Formula  Space group  Case  experiment  Method  Remark  Result
WMgCd2O6  I4/m, #87  -  -  PET-MAD-S 1.6 (machine-learned potential)  -  average volume per atom 11 A^3/atom
Pb2Si2Se3Te3  Cm, #8  -  -  vdW-DF-cx  -  electronic density of states near the Fermi level (within about 0.2 eV) 0.288 states/eV per atom
AgPbAs  P42/mmc  at 6 GPa  -  r2SCAN+SOC  -  calculated band-gap energy 0.0 eV
CaI2 (calcium iodide)  -  two-dimensional crystal  -  PBE+D3(BJ)  -  average electron effective mass 0.73 m₀
hcp zirconium  -  -  -  LDA  -  electronic density of states near the Fermi level (within about 0.2 eV) 1.038 states/eV per atom; average band velocity magnitude at E_F 3.458 10⁵ m/s
Rb2PtF6 (rubidium hexafluoroplatinate(IV))  P-3m1, #164  -  -  HSE06  -  calculated E_g (direct) 4.776 eV
AlGa2As3  Imm2, #44  -  -  PET-OMat-S (machine-learned potential)  without LO-TO splitting  highest Γ-point phonon frequency 346 1/cm
ZnHgCd4S6  Cm, #8  at 2 GPa  -  PBE  -  hole effective mass (harmonic mean over directions) 0.260 m₀
Fe3In  Pm-3m  -  -  PBEsol  -  ΔH_f 0.1 eV/atom
Au2Mn  I4/mmm, #139  +2.4% (001) biaxial strain  unstrained Au2Mn (tetragonal, I4/mmm): saturation moment per atom = 1.16 μB (in a saturating field, field-induced ferromagnetic state, extrapolated to infinite field and 0 K, magnetization)  PBEsol  -  net spin moment 1.3 μ_B/atom
LuLaF6  P2/m, #10  -  -  PBEsol  -  lowest zone-centre optic mode frequency (negative when imaginary) -74.57 1/cm
ErNi2B2C  I4/mmm  -  -  PET-OMat-S (machine-learned potential)  -  average volume per atom 11 A^3/atom